Simulation summary

According to r²SCAN+rVV10, orthorhombic PdGe3Te4 [Imm2, no. 44] has a theoretical band gap with spin-orbit coupling of 0.00 eV.

According to r²SCAN, triclinic BaCu2GeSeS3 [P1, no. 1] has an electrons per atom (filled shells, Ba 5p) of 6.0, a band centre from the valence band top (filled shells, Ba 5p) of -13.45 eV, an electrons per atom (filled shells, Cu 3d) of 9.8, a band centre from the valence band top (filled shells, Cu 3d) of -2.08 eV, an electrons per atom (filled shells, Ge 4s) of 1.2 and a band centre from the valence band top (filled shells, Ge 4s) of -10.87 eV.

At the r²SCAN+rVV10 level, Sr3Y3MgS8 [R-3m] shows a states at the Fermi level per eV per atom of its element (Sr 4d) of 0.32, a states at the Fermi level per eV per atom of its element (Y 4d) of 0.57 and a states at the Fermi level per eV per atom of its element (S 3p) of 0.022.

According to r²SCAN, triclinic La2SiO4(CO3) [P-1, no. 2] has an electron density of states mass of 12 m_e, an effective density of conduction states at 300 K of 1.1e+21 per cm³, a distance to the next conduction band of 0.02 eV, a hole mass of 2.8 m_e, a hole density of states mass of 3.1 m_e and an effective density of valence states at 300 K of 1.4e+20 per cm³.